When Ru2MnMoTa2 in I4mm is calculated with HSE06 hybrid DFT (remark: doubtful: it includes the strain energy of another functional's geometry), the ΔE_mix vs. P4/mmm Ta3MnRu2 and P4/mmm Mo3MnRu2 is 103.2 meV per atom.